We ran band alignment (HSE06, as a correction to r2SCAN) on a (001)-oriented triclinic Bi4Ta2O11 surface (space group P-1) and found that its HSE06 limiting barrier height from InP at the most stable surface is 0.81 eV. When tetragonal CaCu2O4 (space group I41/a) is calculated with hybrid DFT (HSE06), the computed min. direct gap is 2.31 eV.